Calculated properties

compound, system, method, remark, result
"hydroxylated monoclinic HfO2(001), with 7.6 bridging OH per nm²", "reaction O-Zr(NMe2)3* + H2O → O-Zr(NMe2)2(OH)* + HNMe2 (co-reactant's ligand exchange; following O-H* + Zr(NMe2)4 → O-Zr(NMe2)3* + HNMe2; the grafted Zr is bonded to two O and one OH of the surface), 1.06 nm² supercell", r²SCAN+rVV10, -, saddle-point distance R(H···N) of the bond formed in the reaction 1.59 Å; saddle-point distance R(Zr···O) of the bond formed in the reaction 2.32 Å; TS bond length of the scissile O-H bond 1.06 Å; TS bond length of the scissile Zr-N bond 2.23 Å
H-terminated Si(111) (one H per surface Si atom), "reaction Si-H* + SiH(NMe2)3 → Si-SiH(NMe2)2* + HNMe2 (ligand exchange on a hydrogen-ended surface), 1.15 nm² supercell", r²SCAN+rVV10, the saddle covers only part of the step, saddle-point distance R(H···N) of the bond formed in the reaction 1.02 Å; silicon-silicon distance at the transition state for the bond the reaction forms 2.50 Å; TS bond length of the scissile Si-H bond 2.75 Å; TS bond length of the scissile Si-N bond 2.34 Å